First-principles data

Crystal; Space group; Theory; Volume [Å³ per atom]
CsSiI3; R3m; DFT (r2SCAN); 43